DFT results

- ZrNi2Ge3 (I4/mmm), (001) surface, 11.9 Å film: HSE06 work function 5.28 eV
- Sn$_3$GaSc$_2$ (001) (#141), 22.6 Å thick film: HSE06 work function 4.03 eV
- In$_2$Ni$_6$N (111) (#225), 8.7 Å thick film: N12 work function 4.45 eV
- HfNbCSn, (10$\bar{1}$0) thin film, ca. 8 Å thick: HISS work function 3.87 eV
- In2GaTe2Se (I4mm), (100) surface, 4.2 Å film: PBEsol work function 4.80 eV
- ZnRu$_2$W (110) (#225), 8.6 Å thick film: HSE06 work function 4.84 eV
- NiCoIr$_2$ (100) (#119), 7.2 Å thick film: HSEsol (remark: doubtful) work function 5.02 eV
- AuLaAs, (11$\bar{2}$0) thin film, approximately 9 Å thick, indexed in the ordered unit cell, with Ag on the outermost Au sites: rev-vdW-DF2 work function 4.04 eV